Computed values

(11$\bar{2}$0) ordered Hf$_{0.5}$Zr$_{0.5}$Se$_{2}$ surface [R$\bar{3}$m], d$_{slab}$ = 7.4 Å / DFT (PBEsol) / surface energy 0.44 J m-2